{"compound": "amorphous phase of In-Ga-Zn-O with 3:1:2 cation stoichiometry", "system": "14 O atoms (those within 4 Å of the defect) at interstitial H (charge -1; as H on metal; nearest metals In at 1.8 Å, In at 2.0 Å, In at 2.8 Å, In at 3.0 Å and In at 3.4 Å)", "method": "r²SCAN", "remark": "not checked against measurements; a learned potential made the glass; usually not the lowest form at this charge; includes a lasting rearrangement of the glass; without the cell's charged background, about 0.2 eV higher per unit of positive charge", "mean O 1s binding energy shift in the initial-state approximation, relative to the same atoms without the defect [eV]": -0.11}